Simulation summary

r²SCAN on r²SCAN+rVV10 geometries predicts that a surface Ir atom (bonded to 9 Ir, and to Cl of the adsorbate; 1.2 Å below the adsorbate-free surface's top heavy atom; one of 2 alike) beside intact adsorbed ZrCl4 on Ir(111), with a quarter layer of O in fcc hollows (2×2) (coverage 0.98 per nm²) has a Bader charge on Ir in the ground state of 0.09 e and a Bader charge of Ir with the core hole (hole charge included) of -0.08 e.